DFT results

## Ca₂TaMoO₆ [P2₁/c]
r2SCAN+U results
B_0: 174 GPa

## Rb2Cu2ZrS4 [C2/m]
r2SCAN+rVV10 results
B_0: 53 GPa

## Ba₃Rh₇B₂ [R3̄m]
r²SCAN results
B_0: 113 GPa

## CuAl₈ [I4/mmm]
r²SCAN results
B_0: 100 GPa

## Ca₂MgAl [Fm3̄m]
r2SCAN+rVV10 results
B_0: 34 GPa

## calcium-ferrite-type CaV₂O₄
r²SCAN results
B_0: 184 GPa

## Zr₃S [P4₂/n]
r2SCAN+rVV10 results
B_0: 129 GPa

## Mg₂GeSiN₄ [Pmn2₁]
r²SCAN results
B_0: 174 GPa

## 1T-TiSe2 [P-3m1]
r2SCAN+D4 results
B_0: 33 GPa

## Mg₂TiRh₃ [P3̄m1]
r²SCAN results
B_0: 160 GPa

## Ra₃LaMn₂O₈ [Amm2]
r²SCAN results
B_0: 92 GPa

## theta-alumina
r2SCAN+rVV10 results
B_0: 207 GPa
expt.: Al2O3 (phase not stated): bulk modulus = 255 GPa

## V₁₂IrGe₃ [Pmmm]
r²SCAN results
B_0: 211 GPa

## C₆H₁₂O [Pc]
r2SCAN+rVV10 results
B_0: 11 GPa

## Ba₃MoN₃ [R3̄]
r²SCAN results
B_0: 53 GPa

## Sc4C2I5 [C2/m]
r2SCAN+rVV10 results
B_0: 34 GPa

## lakargiite (calcium zirconate)
r2SCAN+rVV10 results
B_0: 167 GPa
expt.: bulk modulus = 154 GPa (GdFeO3-type perovskite, isothermal, from high-pressure compression)

## TcAs₄ [P1̄]
r²SCAN results
B_0: 117 GPa

## NaYIrO₄ [Pnma]
r²SCAN results
B_0: 153 GPa

## Tb₂Pt₃Ge₅ [Cmc2₁]
r2SCAN+rVV10 results
B_0: 130 GPa

## LaNiIn₄ [Cmcm]
r²SCAN results
B_0: 71 GPa

## Mo₂NiP [C2/m]
r²SCAN results
B_0: 264 GPa

## BiSb3Te3 [R-3m]
r2SCAN+rVV10 results
B_0: 34 GPa

## ZnGeTeO6 [P42nm]
r²SCAN results
B_0: 206 GPa